{"formula": "Σ = 13 (510) boundary in copper", "xc": "DFT (r2SCAN)", "grain boundary energy per unit area [J/m^2]": 0.954, "GB excess volume [Å]": 0.253, "specific GB resistivity γ [fΩ m²]": 0.109}
{"formula": "(31-40) GB in Ru", "xc": "r²SCAN (VASP, on a learned potential's structure, mesh ang: 32)", "grain boundary energy per unit area [J/m^2]": 1.951}
{"formula": "second configuration of the Σ9(114) grain boundary in molybdenum", "xc": "DFT (r2SCAN)", "grain boundary energy per unit area [J/m^2]": 2.395, "GB excess volume [Å]": 0.0594}